Computed values

Calculations on monolayer phosphorene in contact with niobium disulfide with r2SCAN+rVV10 with HSE06 band edges (remark: this method failed a lab check: a barrier's change between two contacts, against spectra) yield a ΦBn of 1.37 eV and a ΦBp of 0.150 eV.
Calculations on F-43m boron arsenide (110) with a P-3m1 platinum diselenide (0001) overlayer with r2SCAN+rVV10 with HSE06 band edges (remark: this method failed a lab check: a barrier's change between two metals on one substrate) yield a ΦBn of 1.33 eV and a ΦBp of 0.420 eV.
Calculations on P42/mnm magnesium hydride (100) with a P42/mnm V8N (100) overlayer with r2SCAN+rVV10 with HSE06 band edges (remark: this method failed a lab check: a barrier's change between two metals on one substrate) yield a ΦBn of 1.16 eV and a ΦBp of 3.72 eV.
With r2SCAN+rVV10 with HSE06 band edges, we obtain for F-43m boron phosphide (110) with a P213 cobalt monosilicide (110) overlayer (remark: this method failed a lab check: a barrier's change between two metals on one substrate) a ΦBn of 1.35 eV and a ΦBp of 0.605 eV.
With r2SCAN+rVV10 with HSE06 band edges, we obtain for monolayer HfSe2 on Sn(101) (remark: this method failed a lab check: a barrier's change between two contacts, against spectra) a ΦBn of 0.220 eV and a ΦBp of 0.916 eV.
With r2SCAN+rVV10 with HSE06 band edges, we obtain for I-42d copper aluminum disulfide (110) with a Fm-3m copper (110) overlayer (remark: this method failed a lab check: a barrier's change between two metals on one substrate) a ΦBn of 1.72 eV and a ΦBp of 1.41 eV.
Calculations on P42/n Nb3Si(110) on R-3m B6P(10-11) with r2SCAN+rVV10 with HSE06 band edges (remark: this method failed a lab check: a barrier's change between two metals on one substrate) yield a ΦBn of 1.11 eV and a ΦBp of 2.10 eV.
With r2SCAN+rVV10 with HSE06 band edges, we obtain for Cd(0001) on CaF2(111) (fluorite structure) a ΦBn of 3.44 eV.
Calculations on I41md TaP(001) on R-3m ScAlCO(01-12) with r2SCAN+rVV10 with HSE06 band edges (remark: this method failed a lab check: a barrier's change between two metals on one substrate) yield a ΦBn of 0.631 eV and a ΦBp of 0.538 eV.
With r2SCAN+rVV10 with HSE06 band edges, we obtain for P21/c arsenic triselenide (010) with an I4/mmm zirconium dihydride (101) overlayer (remark: this method failed a lab check: a barrier's change between two metals on one substrate) a ΦBn of 1.53 eV and a ΦBp of 0.438 eV.
Calculations on platinum (001) on a magnesium oxide (110) substrate with r2SCAN+rVV10 with HSE06 band edges yield a ΦBn of 3.65 eV.
Calculations on the interface between Ti2AlC and InAlP2 (001) with r2SCAN with HSE06 band edges (remark: this method failed a lab check: a barrier's change between two contacts on one III–V crystal; this method failed a lab check: a barrier's change between two nitrides or other such compounds on Si or Ge) yield a ΦBn of 0.928 eV and a ΦBp of 1.30 eV.
With r2SCAN+rVV10 with HSE06 band edges, we obtain for tin (100) on a β-gallia-type alumina (100) substrate a ΦBn of 2.77 eV.
With r2SCAN+rVV10 with HSE06 band edges, we obtain for Fm-3m Cu(111) on P63/mmc Li3As(10-10), fit 2 (remark: this method failed a lab check: a barrier's change between two metals on one substrate) a ΦBn of 0.301 eV and a ΦBp of 0.781 eV.
With r2SCAN+rVV10 with HSE06 band edges, we obtain for P4/ncc tristrontium silicate (101) with an Im-3m tantalum (100) overlayer (remark: this method failed a lab check: a barrier's change between two metals on one substrate) a ΦBn of 1.32 eV and a ΦBp of 4.29 eV.
With r2SCAN+rVV10 with HSE06 band edges, we obtain for Pt(111) on Al2O3(0001) (corundum structure) a ΦBn of 6.22 eV.